Simulation summary

Formula & Space group & System & Theory & Remark & log₁₀ ceq (dissolved N atoms per host atom, T = 100 °C) & log₁₀ ceq (dissolved N atoms per host atom, T = 400 °C) & log₁₀ ceq (dissolved N atoms per host atom, T = 800 °C) \\
\hline
Nb & Im-3m & N interstitial (N_i), at 1 bar N2, assuming no compound formation & r²SCAN+rVV10 on rescaled r²SCAN geometries & the same calculation in r2SCAN missed its lab check on heats of solution; beyond the dilute limit, so only a formal value & 36.2 & 18.3 & 10.1 \\
Pd2Si & P-62m & N interstitial (N_i), in 1 bar NH3 + 1 bar H2, provided no compound precipitates & RPBE on rescaled r²SCAN geometries & not checked against measurements & -35.6 & -19.1 & -11.3 \\
Ir & Fm-3m & one nitrogen atom captured by a single vacancy, exposed to NH3 and H2 at 1 bar each, equilibrium vacancy population, compound formation suppressed & PBEsol on rescaled r²SCAN geometries & not checked against measurements & -59.9 & -32.2 & -19.2 \\
Co & P63/mmc & N interstitial (N_i), FM order, NH3/H2 atmosphere with 1 bar of each gas, with compound formation suppressed & r²SCAN on rescaled RPBE geometries & the same calculation in RPBE missed its lab check on heats of solution; this functional tends to overestimate metals' moments & -17.7 & -9.3 & -5.2 \\